DFT results

C5H11NO5 in Cc, #9 by r2SCAN+rVV10 => n-type DOS effective mass 9.6 m_0, conduction band effective density of states Nc at 300 K 7.5e+20 cm^-3, gap to the next-higher conduction band 0.03 eV, effective mass of a hole (m*h) 8.3 m_0, hole density-of-states effective mass 15 m_0, NV (300 K) 1.4e+21 cm^-3
ULiI6 in P-31m, #162 by r2SCAN+rVV10 => n-type DOS effective mass 9.5 m_0, conduction band effective density of states Nc at 300 K 7.4e+20 cm^-3, energy separation to the next conduction band of the same spin 0.00 eV, effective mass of a hole (m*h) 1.2 m_0, hole density-of-states effective mass 1.9 m_0, NV (300 K) 6.5e+19 cm^-3
NpLaO2S in P3m1, #156 by r²SCAN => n-type DOS effective mass 0.80 m_0, conduction band effective density of states Nc at 300 K 1.8e+19 cm^-3, energy separation to the next conduction band of the same spin 0.17 eV, spin splitting between the conduction band edges 0.16 eV, effective mass of a hole (m*h) 15 m_0, hole density-of-states effective mass 13 m_0
potassium metagermanate in Cmc21, #36 by r²SCAN => n-type DOS effective mass 0.47 m_0, conduction band effective density of states Nc at 300 K 8.2e+18 cm^-3, gap to the next-higher conduction band 2.80 eV, effective mass of a hole (m*h) 20 m_0, hole density-of-states effective mass 14 m_0, NV (300 K) 1.3e+21 cm^-3
Hf5SrBa4O15 in R-3m, #166 by r²SCAN => n-type DOS effective mass 1.3 m_0, conduction band effective density of states Nc at 300 K 3.7e+19 cm^-3, gap to the next-higher conduction band 0.00 eV, effective mass of a hole (m*h) 2.2 m_0, hole density-of-states effective mass 6.3 m_0, NV (300 K) 4e+20 cm^-3
SnSb2Te4 in R-3m, #166 by r2SCAN+rVV10 => n-type DOS effective mass 0.73 m_0, conduction band effective density of states Nc at 300 K 1.6e+19 cm^-3, gap to the next-higher conduction band 0.07 eV, effective mass of a hole (m*h) 0.12 m_0, hole density-of-states effective mass 0.12 m_0, NV (300 K) 1.1e+18 cm^-3
LaKP2S6 in P21/c, #14 by r²SCAN => n-type DOS effective mass 9.3 m_0, conduction band effective density of states Nc at 300 K 7.1e+20 cm^-3, gap to the next-higher conduction band 0.00 eV, effective mass of a hole (m*h) 4.0 m_0, hole density-of-states effective mass 7.4 m_0, NV (300 K) 5e+20 cm^-3
ZnMgPbF6 in P-31c, #163 by r²SCAN => n-type DOS effective mass 0.63 m_0, conduction band effective density of states Nc at 300 K 1.3e+19 cm^-3, gap to the next-higher conduction band 1.07 eV, effective mass of a hole (m*h) 1.3 m_0, hole density-of-states effective mass 2.1 m_0, NV (300 K) 7.5e+19 cm^-3
ZrCdLi2F8 in I-4, #82 by r²SCAN => n-type DOS effective mass 7.7 m_0, conduction band effective density of states Nc at 300 K 5.3e+20 cm^-3, gap to the next-higher conduction band 0.15 eV, effective mass of a hole (m*h) 17 m_0, hole density-of-states effective mass 38 m_0, NV (300 K) 5.8e+21 cm^-3
CsSbP2S7 in C2, #5 by r2SCAN+rVV10 => n-type DOS effective mass 3.0 m_0, conduction band effective density of states Nc at 300 K 1.3e+20 cm^-3, gap to the next-higher conduction band 0.14 eV, effective mass of a hole (m*h) 3.2 m_0, hole density-of-states effective mass 6.8 m_0, NV (300 K) 4.5e+20 cm^-3
Cu2La2SrO6 in I4/mmm, #139 by r²SCAN => n-type DOS effective mass 3.8 m_0, conduction band effective density of states Nc at 300 K 1.9e+20 cm^-3, energy separation to the next conduction band of the same spin 0.00 eV, effective mass of a hole (m*h) 0.60 m_0, hole density-of-states effective mass 3.2 m_0, NV (300 K) 1.4e+20 cm^-3
ThLiRbSe3 in Cmcm, #63 by r2SCAN+rVV10 => n-type DOS effective mass 0.98 m_0, conduction band effective density of states Nc at 300 K 2.4e+19 cm^-3, gap to the next-higher conduction band 0.14 eV, effective mass of a hole (m*h) 2.0 m_0, hole density-of-states effective mass 4.5 m_0, NV (300 K) 2.4e+20 cm^-3
Yb2Se3O12 in P21/c, #14 by r²SCAN => n-type DOS effective mass 17 m_0, conduction band effective density of states Nc at 300 K 1.8e+21 cm^-3, energy separation to the next conduction band of the same spin 0.00 eV, spin splitting between the conduction band edges 3.48 eV, hole density-of-states effective mass 16 m_0, NV (300 K) 1.7e+21 cm^-3
C19H21NO3 in P1, #1 by r2SCAN+rVV10 => n-type DOS effective mass 7.5 m_0, conduction band effective density of states Nc at 300 K 5.2e+20 cm^-3, gap to the next-higher conduction band 0.16 eV, effective mass of a hole (m*h) 15 m_0, hole density-of-states effective mass 9.0 m_0, NV (300 K) 6.7e+20 cm^-3
Er2HoLi3Te6 in C2/m, #12 by r2SCAN+rVV10 => n-type DOS effective mass 1.1 m_0, conduction band effective density of states Nc at 300 K 2.8e+19 cm^-3, gap to the next-higher conduction band 0.40 eV, effective mass of a hole (m*h) 0.58 m_0, hole density-of-states effective mass 2.0 m_0, NV (300 K) 7e+19 cm^-3
K3AuI2 in Immm by r2SCAN+rVV10 => n-type DOS effective mass 5.7 m_0, conduction band effective density of states Nc at 300 K 3.4e+20 cm^-3, gap to the next-higher conduction band 0.73 eV, effective mass of a hole (m*h) 7.3 m_0, hole density-of-states effective mass 10 m_0, NV (300 K) 8.3e+20 cm^-3
Li4BeF6 in Cc by r²SCAN => n-type DOS effective mass 0.78 m_0, conduction band effective density of states Nc at 300 K 1.7e+19 cm^-3, gap to the next-higher conduction band 1.43 eV, effective mass of a hole (m*h) 12 m_0, hole density-of-states effective mass 15 m_0, NV (300 K) 1.4e+21 cm^-3
NaAcFeH6 in P3m1 by r²SCAN => n-type DOS effective mass 1.6 m_0, conduction band effective density of states Nc at 300 K 5.2e+19 cm^-3, gap to the next-higher conduction band 1.25 eV, effective mass of a hole (m*h) 8.1 m_0, hole density-of-states effective mass 18 m_0, NV (300 K) 2e+21 cm^-3
CH6N6O5 in P-1, #2 by r2SCAN+rVV10 => n-type DOS effective mass 18 m_0, conduction band effective density of states Nc at 300 K 1.9e+21 cm^-3, gap to the next-higher conduction band 0.15 eV, effective mass of a hole (m*h) 13 m_0, hole density-of-states effective mass 13 m_0, NV (300 K) 1.2e+21 cm^-3
SO2ClF in Pca21, #29 by r2SCAN+rVV10 => n-type DOS effective mass 1.4 m_0, conduction band effective density of states Nc at 300 K 4.3e+19 cm^-3, gap to the next-higher conduction band 0.08 eV, effective mass of a hole (m*h) 21 m_0, hole density-of-states effective mass 19 m_0, NV (300 K) 2e+21 cm^-3
NpPb2RbCl8 in Pmmm, #47 by r2SCAN+rVV10 => n-type DOS effective mass 12 m_0, conduction band effective density of states Nc at 300 K 1e+21 cm^-3, energy separation to the next conduction band of the same spin 0.01 eV, spin splitting between the conduction band edges 0.05 eV, effective mass of a hole (m*h) 17 m_0, hole density-of-states effective mass 11 m_0
IrPtLi4O6 in C2, #5 by r²SCAN => n-type DOS effective mass 23 m_0, conduction band effective density of states Nc at 300 K 2.8e+21 cm^-3, energy separation to the next conduction band of the same spin 1.62 eV, effective mass of a hole (m*h) 7.2 m_0, hole density-of-states effective mass 13 m_0, NV (300 K) 1.1e+21 cm^-3
Ca2CN2F2 in P-3m1, #164 by r²SCAN => n-type DOS effective mass 0.70 m_0, conduction band effective density of states Nc at 300 K 1.5e+19 cm^-3, gap to the next-higher conduction band 1.35 eV, effective mass of a hole (m*h) 6.6 m_0, hole density-of-states effective mass 13 m_0, NV (300 K) 1.2e+21 cm^-3
Am4Pa2O11 in C2, #5 by r²SCAN => n-type DOS effective mass 4.7 m_0, conduction band effective density of states Nc at 300 K 2.5e+20 cm^-3, energy separation to the next conduction band of the same spin 0.57 eV, spin splitting between the conduction band edges 1.08 eV, effective mass of a hole (m*h) 28 m_0, hole density-of-states effective mass 17 m_0